Simulation summary

When the (110) Ba8 Cu1 Ga2 surface (space group No. 12) (d_slab = 10.8 Å) is calculated with DFT-LDA, the density of states within about 0.2 eV of the Fermi level is 0.921 states/eV per atom.

When Ta1 Zn4 Zr5 (space group No. 123) is calculated with r2SCAN meta-GGA, the density of states within about 0.2 eV of the Fermi level is 0.649 states/eV per atom.

We ran HSE06 hybrid DFT on the (110) surface of Ta2Ru3Al (space group P4/mmm) (8.8 Å film) (remark: doubtful) and found that its density of states within about 0.2 eV of the Fermi level is 0.349 states/eV per atom.

When Cr1 Ru5 Si4 (space group No. 123) is calculated with r2SCAN meta-GGA (remark: not the ground state), the density of states within about 0.2 eV of the Fermi level is 0.269 states/eV per atom and the largest spin moment on one atom is 2.710 μB.

We ran HLE17 on the (001) Sb4 Se3 Te3 surface (space group No. 71) (d_slab = 10.8 Å) (remark: doubtful) and found that its density of states within about 0.2 eV of the Fermi level is 0.351 states/eV per atom.

When Mg5Rh4Pt (space group P4/mmm) is calculated with r2SCAN meta-GGA, the density of states within about 0.2 eV of the Fermi level is 0.438 states/eV per atom.

When the (001) surface of MgIr2O6 (space group P42/mnm) (13.9 Å film) is calculated with DFT (PBEsol), the density of states within about 0.2 eV of the Fermi level is 0.564 states/eV per atom.

When the (11-20) Al2 Ca1 Pt1 surface (space group No. 160) (d_slab = 10.8 Å) is calculated with HSE06 hybrid DFT (remark: doubtful), the density of states within about 0.2 eV of the Fermi level is 0.327 states/eV per atom.

We ran r2SCAN+SOC on the (001) surface of Nb5Ru6Pt (space group Immm) (12.7 Å film) and found that its density of states within about 0.2 eV of the Fermi level is 0.691 states/eV per atom.

We ran HSE06 hybrid DFT on the (11-20) Hf1 N3 Nb1 Ti1 surface (space group No. 156) (d_slab = 7.7 Å) and found that its density of states within about 0.2 eV of the Fermi level is 0.285 states/eV per atom.

When Ag1 In1 Zr2 (space group No. 123) is calculated with DFT (PBEsol), the density of states within about 0.2 eV of the Fermi level is 0.762 states/eV per atom, the mean Fermi velocity is 4.020 10⁵ m/s, the shear modulus (Hill average) is 46.02 GPa, the Young's modulus (Hill average) is 121.4 GPa, the elastic constant C11 is 149.1 GPa and the elastic constant C12 is 81.85 GPa.

When the (101) Ga1 Pt5 Zn4 surface (space group No. 123) (d_slab = 8.4 Å) is calculated with r2SCAN+SOC (remark: doubtful: the cells may differ in a second way, such as a distortion that only some of them made, so their differences needn't come from the stated change), the density of states within about 0.2 eV of the Fermi level is 0.288 states/eV per atom.

When the (11-20) surface of TiPtGa (space group P63/mmc) (6.5 Å film) is calculated with TM, the density of states within about 0.2 eV of the Fermi level is 0.986 states/eV per atom.

When the (110) surface of Y4Ag3Zn (space group P4/mmm) (12.6 Å film) is calculated with HSE06 hybrid DFT, the density of states within about 0.2 eV of the Fermi level is 0.679 states/eV per atom.

When Al2 Ga1 Mg2 (space group No. 10) is calculated with DFT (PBEsol), the density of states within about 0.2 eV of the Fermi level is 0.393 states/eV per atom.

When C2 Ta1 Zr1 (space group No. 12) is calculated with BLYP, the density of states within about 0.2 eV of the Fermi level is 0.277 states/eV per atom.

When the (001) surface of CaLa4N4 (space group I4/m) (10.5 Å film) is calculated with SG4, the density of states within about 0.2 eV of the Fermi level is 0.505 states/eV per atom.

When O6 Ru1 Te1 Tl1 (space group No. 149) is calculated with HSE06 hybrid DFT, the density of states within about 0.2 eV of the Fermi level is 0.052 states/eV per atom, the spin polarisation near the Fermi level is -46.56 % and the largest spin moment on one atom is 1.163 μB.

We ran rev-vdW-DF2 on the (010) Hf1 Ni1 P1 surface (space group No. 62) (d_slab = 3.7 Å) and found that its density of states within about 0.2 eV of the Fermi level is 0.743 states/eV per atom.

We ran MS0 on B1 La1 N1 Rh1 (space group No. 129) and found that its density of states within about 0.2 eV of the Fermi level is 0.200 states/eV per atom.

When the (110) Sr3 Y1 Zn4 surface (space group No. 123) (d_slab = 7.9 Å) is calculated with r2SCAN meta-GGA (remark: doubtful), the density of states within about 0.2 eV of the Fermi level is 0.971 states/eV per atom.

When the (010) Pd2 Sr2 Zn3 surface (space group No. 12) (d_slab = 10.3 Å) is calculated with r2SCAN+D3(BJ)-ATM, the density of states within about 0.2 eV of the Fermi level is 0.423 states/eV per atom.

We ran HSE06 hybrid DFT on the (110) Au1 Ca2 Ga1 surface (space group No. 225) (d_slab = 5.1 Å) (remark: doubtful) and found that its density of states within about 0.2 eV of the Fermi level is 0.499 states/eV per atom.

We ran HISS+SOC on the (100) C3 Hf1 Ta1 V1 surface (space group No. 107) (d_slab = 4.7 Å) and found that its density of states within about 0.2 eV of the Fermi level is 0.218 states/eV per atom.